When the etch step (*O)3SiF + HCOOH(g) → (*O)2SiF(OCHO) + *OH (HCOOH breaking the Si-O back bond) on amorphous SiO2 with a surface OH density of 4.1 nm⁻² (central Si with r(Si–F) = 1.59 Å and r(Si–O) = 1.60, 1.61, 1.63 Å before reaction, scissile bond 1.63 Å, A_cell = 1.45 nm²) is calculated with r2SCAN+rVV10 (remark: one patch of a glass that a learned potential made; one site of one small amorphous model; the reference surface relaxed to a lower form; the surface is metastable, as it has a lower form; charges from the smooth valence density), the summed Bader partial charge of the atoms supplied by the gas (transition state) is -0.07 e and the total Bader charge Q of the gas-derived atoms in the adsorbed-product structure is -0.13 e.